According to MACE-MPA-0 (machine-learned potential), a neutral Cu-on-In antisite in ScCu2InO4 (space group R-3m) (32-atom cell, from the pure elements) has an E_f of 3.0 eV.
At the WC level, the neutral H vacancy in BiZnSrH (space group P3m1) (36 atoms per supercell, pure elements as reference) (remark: doubtful: it includes the strain energy of another functional's geometry) shows an E_f of 0.7 eV.
At the optB88-vdW level, a neutral Te vacancy (site 5 of 6) in HfZrPtTe6 (space group P3m1) (36-atom cell, from the pure elements) (remark: doubtful: it includes the strain energy of another functional's geometry) shows an E_f of 1.7 eV.
According to LDA, the neutral Si vacancy in La4Si3 (space group I-43d) (supercell size: 28 atoms, chemical potential limit: La-rich) (remark: doubtful: it includes the strain energy of another functional's geometry) has an E_f of 0.6 eV.
At the r2SCAN+D3(BJ) level, a neutral Se-on-W antisite in WTaS2Se2 (space group P3m1) (24 atoms per supercell, pure elements as reference) shows an E_f of 5.1 eV.
According to GGA-PBEsol, a neutral Sc-on-In antisite in ScIn2N3 (space group Immm) (30-atom cell, from the pure elements) has an E_f of -4.4 eV.
According to r²SCAN, the neutral Se vacancy (site 2 of 4) in ZnCdMg4Se6 (space group P2/m) (48 atoms per supercell, pure elements as reference) has an E_f of 2.7 eV.
At the r2SCAN+D3(BJ) level, a neutral S-on-Se antisite in AlPS2Se2 (space group P222) (24 atoms per supercell, pure elements as reference) shows an E_f of -0.5 eV.